DFT results

[RPBE//rev-vdW-DF2] Rh(CH2CHCH2)(CO)2(ads) → Rh(CH2CHCH)(CO)2(ads) + H(ads) on Rh(111) at a NH precoverage of 6.0 nm⁻², slab area 1.01 × 10⁻¹⁴ cm² per cell (remark: the layer rearranges into a higher form than its reference, and a lower one may exist): activation energy from the adsorbed reactant = 1.20 eV, apparent activation energy relative to the gas-phase reactant = 0.75 eV, change in transition-state energy from the clean surface, with both energies relative to the gas = 1.17 eV